DFT-LDA gives a (11-20)-oriented surface of Hg3SeTe2 in P3m1 (4.5 Å slab) a valence band maximum below the vacuum level of 5.32 eV.

DFT (PBE) gives a (100)-oriented surface of GeSc2Te4 in I-4m2 (5.9 Å slab) a valence band maximum below the vacuum level of 5.02 eV.

DFT-LDA gives a (100) film of gallium(III) oxide (~12 Å thick, outermost Ga replaced by In) a valence band maximum below the vacuum level of 6.94 eV.

revPBE gives a (110) film of zinc selenide (~10 Å thick, outermost Se replaced by O) a valence band maximum below the vacuum level of 4.99 eV.

DFT (PBE) gives a (11-20) film of ordered Cs0.5K0.5Br (~7 Å thick, outermost Cs replaced by Na) a valence band maximum below the vacuum level of 5.99 eV.

HSE06@PBE predicts that a (110)-oriented surface of gallium phosphide (11.7 Å slab) has a valence band maximum below the vacuum level of 5.76 eV. Experimentally, the (110) surface of GaP (F-43m) has an ionisation energy of 5.98 eV (single crystal, (110) face, 1x1 surface).

PBE0@PBE predicts that a (110)-oriented surface of Pb6S3SeTe2 in P2/m (11.5 Å slab) has a valence band maximum below the vacuum level of 5.41 eV.

DFT (PBEsol) predicts that the (001) surface of Th2CeO6 in Immm (5.8 Å film) has a valence band maximum below the vacuum level of 4.16 eV.